DFT-r2SCAN gives the (001) surface of La4RuAu3 (space group Pm) (ending in La over Au) a work function of 2.22 eV.

DFT-r2SCAN gives a (010)-oriented surface of orthorhombic SrHfO$_3$ (strontium hafnate) (space group No. 63) (terminated by O over Hf$_2$O$_2$, from the bulk band edges) an ionization potential of 5.97 eV.

r²SCAN+rVV10 with HSE06 band edges gives fluorine substituting for selenium in orthorhombic Ba$_5$Se$_4$S (space group No. 71) (Wyckoff position 4j (0.5, 0, 0.3), chemical potential limit giving the lowest defect formation energy) a formation energy with Fermi level at valence band top (charge +1) of -1.84 eV and a formation energy with Fermi level at valence band top (charge 0) of 0.96 eV.

r²SCAN+rVV10 with HSE06 band edges gives lithium substituting for zinc in tetragonal MgZnTe$_2$ (space group No. 122) (remark: further charges may be stable) a transition level above valence band (0/-1) of 0.24 eV and a transition level below conduction band (0/-1) of 2.55 eV.

r²SCAN with HSE06 band edges predicts that a sulfur-site vacancy in trigonal Sr$_2$Zn$_2$O$_2$SeS (space group No. 156) (under the most favorable growth conditions for the defect) has a formation energy with Fermi level in mid gap of 1.82 eV.

DFT-HSE06 predicts that substitutional arsenic next to a nickel interstitial defect in diamond cubic silicon (space group No. 227) has a binding energy (positive if they attract) (Fermi level at the valence band's top) of -0.13 eV and a binding energy (positive if they attract) (Fermi level at mid-gap) of -0.13 eV.

r²SCAN+rVV10 predicts that the (10-1) surface of V2P4S13 (space group P-1) (ending in 7 S over 2 S, from the bulk band edges) has an electron affinity of 4.95 eV.

DD-RSH-CAM gives tin substituting for aluminum in wurtzite aluminum nitride (space group No. 186) a transition level above valence band (+1/-1) of 5.21 eV and a transition level below conduction band (+1/-1) of 1.26 eV.

r²SCAN+rVV10 gives orthorhombic Sn$_3$BiAs$_4$ (201) (space group No. 65) (terminated by Sn$_3$BiAs$_4$ over Sn$_3$BiAs$_4$) an outer atoms move out from slab middle (Sn) of -0.17 Å and an outer atoms move out from slab middle (Bi) of -0.04 Å.

r²SCAN with HSE06 band edges gives fluorine substituting for oxygen in monoclinic IrV$_3$O$_9$ (space group No. 15) (8f site at (0.1, 0.39, 0.91)) (remark: further charges may be stable) a zero phonon line (electron capture at charge +1) of 0.92 eV, a relaxation energy (electron capture at charge +1) of 0.21 eV, a mean phonon energy (electron capture at charge +1) of 59 meV, a lower bound on the Huang Rhys factor (electron capture at charge +1) of 3.5, a classical barrier to nonradiative capture (electron capture at charge +1) of 0.62 eV and an emission peak if radiative (electron capture at charge +1) of 0.72 eV.

PBE0 predicts that sulfur substituting for oxygen next to a nitrogen interstitial defect in monoclinic hafnia (remark: S_O–N_i(+5) can rearrange into a lower defect; S_O–N_i(+5) may not be converged; S_O–N_i can rearrange into a lower defect; N_i can rearrange into a lower defect; a level of S_O–N_i may be missing) has a binding energy (positive if they attract) (S_O(+2) + N_i(+3) → S_O–N_i(+5)) of 0.26 eV.

r²SCAN with HSE06 band edges gives a copper-on-cadmium antisite defect in orthorhombic Cu$_2$CdSnS$_4$ (CCdTS) (space group No. 31) a unpaired electrons (charge 0) of 1 and a unpaired electrons (charge -1) of 0.00.

r²SCAN with HSE06 band edges gives a hydrogen interstitial defect in hexagonal Bi$_2$Ge$_3$O$_9$ (space group No. 176) (under the most favorable growth conditions for the defect) a formation energy with Fermi level in mid gap of 0.60 eV.

r²SCAN with HSE06 band edges predicts that a hydrogen interstitial defect in tetragonal K$_2$SrP$_4$O$_{12}$ (space group No. 82) has a transition level above valence band (+1/-1) of 4.31 eV and a transition level below conduction band (+1/-1) of 3.33 eV.

DFT-r2SCAN gives a neutral lanthanum-site vacancy in orthorhombic LaLuO$_3$ (lanthanum lutetium oxide) (space group No. 62) (La-rich regime) a unrelaxed formation energy of 15.28 eV.

r²SCAN with HSE06 band edges predicts that an oxygen-site vacancy in monoclinic Rb$_2$SbB$_3$O$_8$ (space group No. 14) (4e site (0.05, 0.65, 0.71)) (remark: further charges may be stable) has a transition level above valence band (+2/+1) of 2.18 eV, a transition level below conduction band (+2/+1) of 3.49 eV, a transition level above valence band (+1/0) of 2.40 eV and a transition level below conduction band (+1/0) of 3.27 eV.